Computed values

Crystal	Symmetry	Case	Method	Remark	Energy difference ΔE relative to the ferromagnetically initialised solution [meV per Cr atom]
chromium niobate (CrNbO$_{4}$)	No. 65	spins alternating (110) planes	DFT (r2SCAN)	doubtful: it includes the strain energy of another functional's geometry	-14.29
Cr$_{2}$NbTa$_{3}$N$_{6}$	No. 6	no spin	DFT (r2SCAN)	doubtful: it includes the strain energy of another functional's geometry	431.1